(010)-oriented La2MgO6Pt surface (P21/c, #14), 8.5 Å thick film / HSE06 / γ_surf: 1.53 J m⁻²
(110)-oriented AgHf2Nb surface (P4/mmm, #123), 4.8 Å thick film / PBEsol / γ_surf: 1.89 J m⁻²
(110)-oriented AgSeY2 surface (Cmcm, #63), 3.9 Å thick film / PET-OMAD-S (machine-learned potential) / γ_surf: 1.11 J m⁻²
(100)-oriented Cu2Ga2Y surface (P4/nmm, #129), 4.0 Å thick film / HSE06 (remark: doubtful: it includes the strain energy of another functional's geometry) / γ_surf: 1.32 J m⁻²
(11-20)-oriented CMn2Zn surface (R-3m, #166), 7.0 Å thick film / HISS (remark: doubtful: it includes the strain energy of another functional's geometry) / γ_surf: 1.75 J m⁻²
CoIn2 (I4/mcm), (101) surface, 8.4 Å film / PBEsol (remark: doubtful: the cells may differ in a second way, such as a distortion that only some of them made, so their differences needn't come from the stated change) / γ_surf: 1.03 J m⁻²
(10-11)-oriented Li2Na2PbSb2 surface (R-3m, #166), 8.4 Å thick film / optB88-vdW (remark: doubtful: it includes the strain energy of another functional's geometry) / γ_surf: 0.62 J m⁻²
sellaite (magnesium difluoride), (101) facet, 12.8 Å thick film / LDA (remark: doubtful: it includes the strain energy of another functional's geometry) / γ_surf: 0.97 J m⁻²
(110)-oriented MoTaW2 surface (P4mm, #99), 9.0 Å thick film / SG4 (remark: doubtful: it includes the strain energy of another functional's geometry) / γ_surf: 3.42 J m⁻²
(010)-oriented As3GaIn4Sb2 surface (Cm, #8), 4.4 Å thick film / HSE06 (remark: doubtful: it includes the strain energy of another functional's geometry) / γ_surf: 0.37 J m⁻²
SrNi4Ga2 (I4/mcm), (101) surface, 10.5 Å film / HSE06 (remark: doubtful: it includes the strain energy of another functional's geometry) / γ_surf: 1.21 J m⁻²
(100)-oriented AlAsInSb surface (Pmmn, #59), 22.5 Å thick film / LDA (remark: doubtful: it includes the strain energy of another functional's geometry) / γ_surf: 0.53 J m⁻²
(110)-oriented Mg2SSe surface (I-42d, #122), 8.2 Å thick film / HSE06 / γ_surf: 0.54 J m⁻²
(11-20)-oriented AlBaZn2 surface (R3m, #160), 6.5 Å thick film / PBEsol / γ_surf: 0.74 J m⁻²
(110)-oriented CoFeNiPd surface (P4mm, #99), 7.2 Å thick film / EAM (force field) / γ_surf: 1.77 J m⁻²
(101)-oriented Al3Co2Fe surface (P4/mmm, #123), 5.4 Å thick film / EAM (force field) / γ_surf: 1.38 J m⁻²
(101)-oriented CSb2Ti6 surface (Fm-3m, #225), 14.3 Å thick film / PET-OMat-S (machine-learned potential) / γ_surf: 1.25 J m⁻²
(11-20)-oriented Al6Cu3Ni surface (P3m1, #156), 4.1 Å thick film / r2SCAN / γ_surf: 1.34 J m⁻²
Li3SbO4 (P2/c), (110) surface, 7.6 Å film / PBEsol+D3(BJ) (remark: doubtful: it includes the strain energy of another functional's geometry) / γ_surf: 2.13 J m⁻²
(0001)-oriented In3ScZr3 surface (P63/m, #176), 9.8 Å thick film / PBEsol / γ_surf: 1.31 J m⁻²
(100)-oriented AtFRa surface (P4/nmm, #129), 9.6 Å thick film / HSE06 / γ_surf: 0.29 J m⁻²
(100)-oriented Pt4Rh3Ru2 surface (C2/m, #12), 10.9 Å thick film / HSEsol (remark: doubtful: it includes the strain energy of another functional's geometry) / γ_surf: 3.29 J m⁻²
(111)-oriented antifluorite dimagnesium germanide surface (Fm-3m, #225), 14.7 Å thick film / LDA (remark: doubtful: it includes the strain energy of another functional's geometry) / γ_surf: 0.70 J m⁻²
(10-10)-oriented Pt2Si3 surface (P63/mmc, #194), 6.8 Å thick film / SG4 (remark: doubtful: it includes the strain energy of another functional's geometry) / γ_surf: 2.09 J m⁻²